DFT-r2SCAN predicts that PdPtSi2 (Pmn2_1, No. 31) has a density of states within about 0.2 eV of the Fermi level of 0.249 states/eV per atom.
DFT (LDA) predicts that NiAs-type CrSb (P6_3/mmc, No. 194) (under an applied pressure of 5 GPa) has a magnetic moment of 1.09 μB per atom.
DFT-PBE gives LaYSc2O6 (P-6m2, No. 187) (uniaxial [1-100] strain of +3%) a calculated band gap of 3.15 eV.
DFT-PBE gives a sheet of SnGeBi4Te8 an electron effective mass of 0.10 electron masses.
DFT-PBEsol gives Ga5P3As2 (R3m) (+0.5% uniaxial strain along [0001]) a mean transverse strain of -0.092 %.
DFT-PBEsol gives In4SeS3 (P3m1, No. 156) a hole mass (harmonic mean over directions) of 0.200 m_e.
DFT-PBE gives HfTi2S5Se (P3m1, No. 156) (lattice fixed to that of HfZr2S5Se) (remark: doubtful: the gap is so narrow that the bands may be crossed or inverted) a calculated smallest direct gap of 0.107 eV.
DFT-PBEsol gives CoAl3 (Pm-3m, No. 221) (uniaxial strain ∥ [111]: +3%, transverse dimensions constant) (remark: doubtful) a uniaxial stress, positive in tension of 5.764 GPa.